| Formula | Symmetry | System | Functional | Remark | Result |
|---|---|---|---|---|---|
| orthorhombic TaTlFr<sub>2</sub>O<sub>4</sub> | Imm2, #44 | - | DFT-PBEsol | - | relative permittivity ε<sub>r</sub> (electronic contribution, averaged over directions) 3.669; static refractive index n(0) averaged over directions 1.915 |
| rhombohedral SrLi<sub>2</sub>Na<sub>2</sub>P<sub>2</sub> | R-3m, #166 | (11-20) facet, t<sub>film</sub> = 8.8 Å | HSE12s | - | ionization energy 3.76 eV |
| Y3Fe4Ga4 | I-42m | - | DFT (r2SCAN) | - | lattice constant a 7.445 Å; lattice parameter c 7.445 Å |
| cubic AgBC<sub>4</sub>N<sub>4</sub> | P-43m, #215 | Al-on-Ag substitution (Al<sub>Ag</sub>), on 1 of 4 sublattice sites | DFT (r2SCAN) | - | net spin magnetisation per cell 2 μB; largest atomic spin magnetic moment 0.097 μB |
| Sc2TiMnSi2 | P-4m2 | Cu substituting for Mn, 1 in 4 | DFT (r2SCAN) | doubtful | substitutional energy 0.59 eV |
| monoclinic Ga<sub>4</sub>InAlTe<sub>3</sub>S<sub>3</sub> | Cm, #8 | - | r2SCAN+D3(BJ) | doubtful | harmonic average of the effective mass of holes over crystal directions 0.344 m₀ |
| cubic Au<sub>12</sub>Ge | Im-3, #204 | Cu-on-Au substitution (Cu<sub>Au</sub>), on 1 of 24 sublattice sites | DFT-PBEsol | - | substitutional energy 0.01 eV |
| rhombohedral SnMgP | R-3m, #166 | (0001) facet, t<sub>film</sub> = 9.1 Å | rVV10 | - | ionization energy 3.35 eV |
| monoclinic Ga<sub>5</sub>InSe<sub>5</sub>S | Cm, #8 | 2D sheet, 2-layer stack | HSE06+D3 | doubtful | ionization energy 5.96 eV |
| Sc2C | P-3m1 | Sb substituting for Sc, 1 in 18 | DFT (r2SCAN) | - | electronic density of states near the Fermi level (within about 0.4 eV) 0.692 states/eV per atom |
| BaZn | P63/mmc | (10-10) surface, 12.0 Å film | DFT (r2SCAN) | - | average nearest-neighbor distance 2.986 Å; film thickness measured between the outermost atomic centers 10.52 Å; shortest interatomic distance 2.565 Å |
| monoclinic AuNa<sub>5</sub>Br<sub>4</sub> | C2/m, #12 | - | SCAN | doubtful: it includes the strain energy of another functional's geometry | ΔE<sub>f</sub> -1.54 eV atom⁻¹ |
| monoclinic ZrBaSiO<sub>5</sub> | C2/c, #15 | neutral interstitial H (H<sub>i</sub>), 32-site supercell, all Δμ = 0 relative to the elemental phases | DFT (LDA) | doubtful: it includes the strain energy of another functional's geometry | defect formation energy 2.28 eV |
| monoclinic BiCaO<sub>3</sub> | P2<sub>1</sub>/c, #14 | (010) facet, t<sub>film</sub> = 12.0 Å | r2SCAN+D3(BJ) | - | ionization energy 5.68 eV |
| SrB2C2 | I4/mcm | - | DFT (LDA) | - | harmonic average of the effective mass of holes over crystal directions 0.489 m₀ |
| Ga₂SeSTe | Cc | - | WC | - | strong-absorption edge at α = 10 × 10⁴ cm⁻¹ 2.350 eV; optical reflectivity at a wavelength of 589 nm 30.82 %; refractive index n (λ = 589 nm) 3.476; Im(ñ) at 589 nm 0.256; refractive index n (λ = 193 nm) 1.792; Im(ñ) at 193 nm 2.026 |
| hexagonal SnCa<sub>3</sub> | P6<sub>3</sub>/mmc, #194 | (10-10) facet, t<sub>film</sub> = 12.3 Å | DFT (r2SCAN) | - | electronic density of states near the Fermi level (within about 0.2 eV) 0.394 states/eV per atom |
| Y3MnAlS7 | P63 | - | PBEsol+DMFT | not the ground state | largest paramagnetic-state d-shell local moment at long times 4.666 μB; largest instantaneous d-shell magnetic moment 4.702 μB |
| rhombohedral Co<sub>9</sub>WTi<sub>2</sub> | R3m, #160 | neutral Ti antisite on the Co site (Ti<sub>Co</sub>) (site 2 of 3), 36-site supercell, all Δμ = 0 relative to the elemental phases | MS-PBEl | doubtful: it includes the strain energy of another functional's geometry | defect formation energy 0.22 eV |
| monoclinic ordered Sc<sub>0.5</sub>Al<sub>0.5</sub>N | P2/m, #10 | neutral Sc vacancy (V<sub>Sc</sub>) (site 1 of 2), 24-site supercell | DFT (r2SCAN) | - | average outward breathing displacement of the defect's nearest neighbours 0.091 Å; largest displacement of a host atom 0.131 Å |
| Ba2SrWO6 | C2/m | (010) surface, 9.0 Å film | hybrid DFT (HSE06) | - | theoretical minimum direct band gap 3.639 eV |
| cubic AlPtNb<sub>6</sub> | Pm-3, #200 | - | DFT (r2SCAN) | - | mass per unit volume 9.358 g/cm^3; average nearest-neighbor distance 2.646 Å; lattice constant a 5.172 Å; mean Nb–neighbor distance (14 nearest neighbors) 3.005 Å |
| InAl3As3Sb | P3m1 | - | PET-OMat-S (machine-learned potential) | - | average volume per atom 26.6 A^3/atom |
| monoclinic Zn<sub>4</sub>Ba<sub>3</sub>Ge<sub>2</sub> | C2/m, #12 | (010) facet, t<sub>film</sub> = 8.8 Å | DFT-PBEsol | - | surface energy σ 0.77 J/m² |
| tetragonal FeGa<sub>7</sub>N | I4mm, #107 | - | DFT (r2SCAN) | doubtful: it includes the strain energy of another functional's geometry | energy relative to the composition-weighted average of Fe<sub>8</sub>N and Ga<sub>8</sub>N in their I4/mmm forms 53.95 meV atom⁻¹ |
| rhombohedral AlMo<sub>4</sub>W<sub>2</sub>Ti | R-3m, #166 | neutral W antisite on the Ti site (W<sub>Ti</sub>), 32-site supercell, all Δμ = 0 relative to the elemental phases | vdW-DF-C09 | doubtful: it includes the strain energy of another functional's geometry | defect formation energy 0.29 eV |
| Zr2Ge | - | (100) film, about 10 Å thick, with Ti for the outermost Zr | DFT-PBEsol | - | work function 3.65 eV |
| orthorhombic Cu<sub>3</sub>Au<sub>13</sub> | Amm2, #38 | neutral Au vacancy (V<sub>Au</sub>) (site 5 of 7), in the gold-rich limit, using a cell of 32 atoms | optB88-vdW | doubtful: it includes the strain energy of another functional's geometry | defect formation energy 0.49 eV |
| monoclinic Pd<sub>3</sub>NiTi<sub>4</sub>Hf<sub>4</sub> | Pm, #6 | - | DFT (r2SCAN) | - | average volume per atom 17.9 A^3/atom |
| tetragonal CoMn<sub>2</sub> | I4<sub>1</sub>/amd, #141 | (001) facet, t<sub>film</sub> = 20.8 Å | DFT-PBEsol | not the ground state; doubtful | net spin moment 0.24 μ_B/atom |
| orthorhombic MoTa<sub>2</sub>Ti | Immm, #71 | (010) facet, t<sub>film</sub> = 9.2 Å | r2SCAN+SOC | - | work function 4.75 eV |
| monoclinic ordered Mg<sub>0.125</sub>Cd<sub>0.5</sub>Zn<sub>0.375</sub>S | Cm, #8 | Cu-on-Cd substitution (Cu<sub>Cd</sub>) (site 3 of 4), with 12.5% copper | hybrid DFT (HSE06) | doubtful | net spin magnetisation per cell 0.000 μB; largest atomic spin magnetic moment 0.000 μB |